{"formula": "the aqueous equilibrium [Cu(H2O)4]⁺ + C3H6NO2⁻ ⇌ [Cu(C3H6NO2)(H2O)] + 3 H2O", "case": "ligand, in any protonation state: L-alaninate", "xc": "r2SCAN-D4/SMD//B3LYP-D4 with no outer waters", "remark": "the same calculation in ωB97M-V/SMD missed its lab check; the method's mean absolute error on like measurements is 8.8 log units", "log K for binding at 25 °C": 13.7}
{"formula": "the gas-phase dissociation MoCl2Br⁺ → MoCl2⁺ + Br", "xc": "ωB97M-V//ωB97X-D3(BJ)", "remark": "not checked against measurements", "dissociation energy at 0 K [eV]": 2.92}
{"formula": "free pair of neutral cobalt and germanium atoms", "case": "most stable electronic state found, E = 0 for the dissociated atoms", "xc": "scalar-relativistic Hartree-Fock", "remark": "not checked against measurements", "pair interaction energy at an interatomic distance of 1.2 Å [eV]": 40.73, "pair interaction energy at an interatomic distance of 1.3 Å [eV]": 26.64, "pair interaction energy at an interatomic distance of 1.4 Å [eV]": 17.81, "pair interaction energy at an interatomic distance of 1.5 Å [eV]": 12.01, "pair interaction energy at an interatomic distance of 1.6 Å [eV]": 7.817, "pair interaction energy at an interatomic distance of 1.8 Å [eV]": 3.022}
{"formula": "amorphous SiO2 with 4.1 OH/nm²", "case": "(cyclopentadienyl)tris(dimethylamido)hafnium adsorbed on a full inhibitor layer of pivalic acid (bound by tBuCOOH + OH* → C5H9O2* + H2O; 2.8 per nm²), less one molecule per cell,, at a gas pressure of 10 Pa, in a 1.45 nm² simulation cell", "xc": "transition-state theory on ωB97M-V//r2SCAN+rVV10", "remark": "not checked against measurements; one patch of a glass that a learned potential made; the slab has a lower form; with estimated vibrations", "log10(equilibrium coverage) of the molecularly adsorbed species at 250 °C, as a fraction of sites and with reactions neglected": -5.1}